Calculated properties

formula; system; theory; remark; result
gaseous MoF5(hmds); name: (bis(trimethylsilyl)amido)pentafluoromolybdenum; G0W0@ωB97X-D3(BJ)//ωB97X-D3(BJ); not checked against measurements; "binding energy of occupied level 1 (counted from the highest, with levels of like energy grouped) 10.6 eV; binding energy of occupied level 2 (counted from the highest, with levels of like energy grouped) 11.3 eV; binding energy of occupied level 3 (counted from the highest, with levels of like energy grouped) 11.6 eV; binding energy of occupied level 4 (counted from the highest, with levels of like energy grouped) 12.4 eV; binding energy of occupied level 5 (counted from the highest, with levels of like energy grouped) 12.7 eV; binding energy of occupied level 6 (counted from the highest, with levels of like energy grouped) 12.8 eV"
the aqueous cleavage of the W-N bond of WO2(OH)-NHWO2OH (a cluster model of the oxidised surface of a nitride of W) by H3PO4; 3 further explicit waters, etchant at 1 mol/L, an alternative to the lowest path found, a path on which the metal first binds the new group; ωB97M-V/C-PCM//B3LYP-D4; "this method missed its lab check; the metal has fewer neighbors than in many solids, so may react far more easily than its film; the metal may hold too few waters; ωB97M-V's barriers on metals are below measured ones; forms with a further bridge, which can be much lower, were left out"; Gibbs energy barrier at 25 °C (largest rise from the reactants or any minimum reached first) 51.5 kJ/mol